Formula; Space group; System; Theory; Ionization energy [eV]
Ba3AgIO7; Cmcm, No. 63; (100) face; DFT (r2SCAN); 4.3
Pb2As2O7; C2/m, No. 12; (010) face; DFT (r2SCAN); 5.9
KBa2VO5; I4/mcm, No. 140; (100) face; DFT (r2SCAN); 3.4
Ag2CuO4; I4_1/a, No. 88; (001) face; r2SCAN+U+rVV10; 6.8
La5Sc3O12; P-1, No. 2; (1-21) face; DFT (r2SCAN); 5.7
Zn27Se26; F-43m, No. 216; (110) face; DFT (r2SCAN); 5.9
InGaF4; Pnma; (010) surface; DFT (r2SCAN); 5.7
LiInO2; I41/amd; (100) surface; DFT (r2SCAN); 5.6
ZnBe3Se4; Pmn2_1, No. 31; (230) face; DFT (r2SCAN); 6.2
GaAl2Te3; C2/m; (20-1) surface; r2SCAN+rVV10; 5.2
CsTlTe; Pnma, No. 62; (101) face; DFT (r2SCAN); 3.3
Ca2SiS4; Pnma; (121) surface; DFT (r2SCAN); 5.6
SiSe2; P2_1/c, No. 14; (001) face; DFT (r2SCAN); 6.1
BaAg2SnS4; I222, No. 23; (100) face; r2SCAN+rVV10; 5.6
mcbirneyite (Cu3V2O8); -; (001) face; r2SCAN+U; 7.2
NiMn4O5; I4/m, No. 87; (001) face; r2SCAN+U; 4.3